Calculated properties

With r2SCAN, we obtain for an O atom (bonded to 1 Ga and 2 Zn; 3.12 Å from the defect) at an O vacancy (charge 0; the missing O was bonded to 1 Ga and 2 Zn; nearest metals Ga at 1.5 Å, Zn at 1.6 Å, Zn at 1.7 Å, Zn at 3.5 Å and Zn at 3.6 Å) in amorphous GaZnO_x (Ga/Zn = 1/1) (remark: such values missed their lab check; a learned potential made the glass) a quadrupole coupling C_Q of ¹⁷O of 4.17 MHz and a field-gradient asymmetry η of 0.67.
With HSE06 on r²SCAN geometries, we obtain for an O atom (bonded to 2 In and 2 Zn; 3.36 Å from the defect) at an O vacancy holding two H (charge +2; as one H on metal and a hydroxyl; the missing O was bonded to 2 In and 1 Zn; nearest metals Zn at 1.9 Å, In at 2.0 Å, In at 2.0 Å, In at 3.2 Å and Zn at 3.9 Å) in amorphous InZnO_x (In/Zn = 1/2) (remark: such values missed their lab check; a learned potential made the glass) a quadrupole coupling C_Q of ¹⁷O of 1.81 MHz.
With HSE06 on r²SCAN geometries, we obtain for an O atom (bonded to 4 In; 2.90 Å from the defect) at interstitial H (charge -1; as a hydroxyl; nearest metals In at 2.6 Å, In at 2.7 Å, In at 2.7 Å, In at 2.7 Å and In at 2.9 Å) in non-crystalline In$_{2}$O$_{3}$ (remark: such values missed their lab check; a learned potential made the glass; it may ionize in a larger cell; metals trap two of the electrons, and in HSE06 such forms are almost never as stable as charge +1; the sign means little, as η is near 1) a quadrupole coupling C_Q of ¹⁷O of -2.24 MHz.
Calculations on an O atom (bonded to 1 In and 2 Ga; 3.77 Å from the defect) at interstitial H (charge -1; as H on metal; nearest metals In at 1.8 Å, In at 2.0 Å, Ga at 2.7 Å, In at 3.5 Å and In at 3.6 Å) in amorphous In-Ga oxide (In:Ga = 2:1) with r2SCAN (remark: such values missed their lab check; a learned potential made the glass; usually not the lowest form at this charge; includes a lasting rearrangement of the glass) yield a quadrupole coupling C_Q of ¹⁷O of 5.40 MHz and a field-gradient asymmetry η of 0.43.
Calculations on an O atom (bonded to 3 In at 2.05 to 2.09 Å) in amorphous InZnO_x (In/Zn = 5/1) (non-defective cell, melt-quench realization 4) with r2SCAN (remark: such values missed their lab check; a learned potential made the glass) yield a quadrupole coupling C_Q of ¹⁷O of 5.01 MHz and a field-gradient asymmetry η of 0.14.
With r2SCAN, we obtain for an O atom (bonded to 2 Ga and 1 Zn; 3.39 Å from the defect) at an O vacancy holding two H (charge +2; as one H on metal and a hydroxyl; the missing O was bonded to 2 Ga and 1 Zn; nearest metals Ga at 1.8 Å, Ga at 1.9 Å, Zn at 3.2 Å, Ga at 3.4 Å and Ga at 3.5 Å) in amorphous GaZnO_x (Ga/Zn = 2/1) (remark: such values missed their lab check; a learned potential made the glass) a quadrupole coupling C_Q of ¹⁷O of 5.55 MHz and a field-gradient asymmetry η of 0.83.
Calculations on an O atom (bonded to 3 In at 2.04 to 2.07 Å) in amorphous InGaZnO_x (In/Ga/Zn molar ratio 2/1/2) (non-defective cell, melt-quench realization 5) with HSE06 on r²SCAN geometries (remark: such values missed their lab check; a learned potential made the glass) yield a quadrupole coupling C_Q of ¹⁷O of 4.78 MHz.
Calculations on an O atom (bonded to 3 Ga; 3.12 Å from the defect) at interstitial H (charge -1; as H on metal; nearest metals Ga at 1.5 Å, Ga at 2.4 Å, Ga at 3.1 Å, Ga at 3.2 Å and Ga at 3.3 Å) in non-crystalline Ga$_{2}$O$_{3}$ with r2SCAN (remark: such values missed their lab check; a learned potential made the glass; usually not the lowest form at this charge) yield a quadrupole coupling C_Q of ¹⁷O of 5.30 MHz and a field-gradient asymmetry η of 0.43.
Calculations on an O atom (bonded to 2 Ga and 1 Zn at 1.82 to 2.00 Å) (the higher in coupling of 2 such) in amorphous InGaZnO_x (In/Ga/Zn molar ratio 1/4/1) (non-defective cell, melt-quench realization 4) with HSE06 on r²SCAN geometries (remark: such values missed their lab check; a learned potential made the glass; the sign means little, as η is near 1) yield a quadrupole coupling C_Q of ¹⁷O of 5.22 MHz.
Calculations on an O atom (bonded to 2 In, 1 Ga and 1 Zn; 3.27 Å from the defect) at interstitial H (charge -1; as a hydroxyl; nearest metals In at 2.5 Å, In at 2.5 Å, Zn at 2.9 Å, In at 2.9 Å and Zn at 3.0 Å) in amorphous InGaZnO_x (In/Ga/Zn molar ratio 2/1/3) with r2SCAN (remark: such values missed their lab check; a learned potential made the glass; metals trap two of the electrons, and in HSE06 such forms are almost never as stable as charge +1; includes a lasting rearrangement of the glass) yield a quadrupole coupling C_Q of ¹⁷O of -1.91 MHz and a field-gradient asymmetry η of 0.52.
Calculations on an O atom (bonded to 2 Ga and 1 Zn at 1.84 to 1.94 Å) in amorphous GaZnO_x (Ga/Zn = 1/2) (non-defective cell, melt-quench realization 4) with HSE06 on r²SCAN geometries (remark: such values missed their lab check; a learned potential made the glass) yield a quadrupole coupling C_Q of ¹⁷O of 5.77 MHz.
Calculations on an O atom (bonded to 2 In and 2 Zn; 2.61 Å from the defect) at an O vacancy holding one H (charge -1; as H on metal; the missing O was bonded to 2 In and 1 Zn; nearest metals Zn at 1.9 Å, In at 2.1 Å, In at 2.2 Å, Zn at 2.6 Å and Zn at 2.9 Å) in amorphous InZnO_x (In/Zn = 1/3) with r2SCAN (remark: such values missed their lab check; a learned potential made the glass; it may ionize in a larger cell; metals trap two of the electrons, and in HSE06 such forms are almost never as stable as charge +1) yield a quadrupole coupling C_Q of ¹⁷O of -1.77 MHz and a field-gradient asymmetry η of 0.85.
With HSE06 on r²SCAN geometries, we obtain for an O atom (bonded to 2 Ga and 1 Zn; 3.76 Å from the defect) at an O vacancy holding one H (charge +1; as H on metal; the missing O was bonded to 2 Ga and 1 Zn; nearest metals Ga at 1.6 Å, Zn at 2.3 Å, Ga at 2.8 Å, Ga at 2.8 Å and Ga at 3.2 Å) in amorphous GaZnO_x (Ga/Zn = 5/1) (remark: such values missed their lab check; a learned potential made the glass) a quadrupole coupling C_Q of ¹⁷O of 4.84 MHz.
Calculations on an O atom (bonded to 3 In and 1 Ga at 1.87 to 2.39 Å) in amorphous In-Ga-Zn oxide (In:Ga:Zn = 5:1:6) (defect-free, quenched sample 7) with HSE06 on r²SCAN geometries (remark: such values missed their lab check; a learned potential made the glass) yield a quadrupole coupling C_Q of ¹⁷O of 2.89 MHz.
Calculations on an O atom (bonded to 3 Ga at 1.81 to 1.90 Å) in amorphous InGaZnO_x (In/Ga/Zn molar ratio 2/3/1) (non-defective cell, melt-quench realization 6) with r2SCAN (remark: such values missed their lab check; a learned potential made the glass) yield a quadrupole coupling C_Q of ¹⁷O of 6.05 MHz and a field-gradient asymmetry η of 0.25.
Calculations on an O atom (bonded to 3 In and 1 Ga; 3.69 Å from the defect) at interstitial H (charge +1; as a hydroxyl; nearest metals Zn at 2.2 Å, In at 2.4 Å, In at 2.6 Å, Ga at 2.6 Å and In at 2.9 Å) in amorphous InGaZnO_x (In/Ga/Zn molar ratio 3/1/1) with r2SCAN (remark: such values missed their lab check; a learned potential made the glass) yield a quadrupole coupling C_Q of ¹⁷O of 3.19 MHz and a field-gradient asymmetry η of 0.73.